Calculated properties

Zr₃NbTe₈ (R3̄m, #166) by r²SCAN+rVV10 -> avg. Bader charge (Zr) 1.71 e, avg. Bader charge (Nb) 1.32 e, avg. Bader charge (Te) -0.81 e
KBaAu2H6 (C2/c) by r²SCAN -> avg. Bader charge (K) 0.80 e, avg. Bader charge (Ba) 1.44 e, avg. Bader charge (Au) -0.40 e, avg. Bader charge (H) -0.24 e
Nb₃TeI₄Cl₃ (P3m1, #156) by r²SCAN+rVV10 -> avg. Bader charge (Nb) 1.39 e, avg. Bader charge (Te) -0.44 e, avg. Bader charge (I) -0.47 e, avg. Bader charge (Cl) -0.61 e
La₂YScO (P4/mmm, #123) by r²SCAN+rVV10 -> avg. Bader charge (La) 0.47 e, avg. Bader charge (Y) 0.10 e, avg. Bader charge (Sc) 0.43 e, avg. Bader charge (O) -1.48 e
K₂Sn₃Cl₈ (C2/m, #12) by r²SCAN+rVV10 -> avg. Bader charge (K) 0.88 e, avg. Bader charge (Sn) 1.32 e, avg. Bader charge (Cl) -0.71 e
InAlP₂S₈ (P222, #16) by r²SCAN+rVV10 -> avg. Bader charge (In) 1.36 e, avg. Bader charge (Al) 2.36 e, avg. Bader charge (P) 1.45 e, avg. Bader charge (S) -0.83 e
Tl2U2SnSe6 (C2/m) by r²SCAN+rVV10 -> avg. Bader charge (Tl) 0.58 e, avg. Bader charge (U) 1.93 e, avg. Bader charge (Sn) 0.95 e, avg. Bader charge (Se) -1.00 e
Mg₃Rh₂Cd₃ (P6̄2m, #189) by r²SCAN -> avg. Bader charge (Mg) 1.56 e, avg. Bader charge (Rh) -1.84 e, avg. Bader charge (Cd) -0.33 e